a-InGaZnO₄ model prepared by cooling at 270 K/ps, O atom (neighbours Ga at 1.86 Å (which has 4 O), In at 2.10 Å (5 O), In at 2.15 Å (5 O)), melt-quench model no. 1, without defects, 1 eV smearing, energy calibration from the experimental ZnO peak position by r2SCAN with half a core hole (remark: such values missed their lab check; a learned potential made the glass) -> onset of the O K-edge absorption (where the cross-section reaches 0.25 Mb) 531.61 eV, centroid of the O K-edge absorption (over 528 to 548 eV) 538.58 eV, peak energy of the O K-edge absorption (1st of 2 peaks) 533.3 eV, peak energy of the O K-edge absorption (2nd of 2 peaks) 537.3 eV